Simulation summary

Crystal & System & Functional & Remark & Result \\
\hline
silanol-terminated SiO$_2$(101) in the α-cristobalite structure, α$_{OH}$ = 4.9 OH/nm² (single silanols only) & reaction O-HfCl(OH)2* + H2O → O-Hf(OH)3* + HCl (co-reactant's ligand exchange; following O-H* + HfCl4 → O-HfCl3* + HCl and then O-HfCl3* + H2O → O-HfCl2(OH)* + HCl and then O-HfCl2(OH)* + H2O → O-HfCl(OH)2* + HCl; the grafted Hf is bonded to one O and one OH of the surface), 1.63 nm² simulation cell & RPBE//r²SCAN+rVV10 & r2SCAN+rVV10 missed its lab check on barriers; the saddle may be that of another motion & E$_a$ from the adsorbed state 0.61 eV; transition-state energy relative to the separated reactants 0.28 eV; reverse barrier height with respect to the products in their adsorbed state 0.08 eV; E$_a$,overall incl. desorption (largest energy increase from any state to a later one) 0.71 eV \\
(100) silicon with a 2×1 dimer reconstruction and every dimer atom singly H-terminated & etch step F2(g) → F (on a further Si) + F (on a further Si), with the surface's Si-Si parted (the first reaction of F2 near the C-Si dimer bond of (*Si)2(*SiH)CH; C in place of the reacting Si atom), lateral cell size: 1.18 nm² & r²SCAN+rVV10 & this method missed its lab check on barriers; another bond may react more easily; no saddle was found & activation energy relative to the start of the reaction path 0.00 eV \\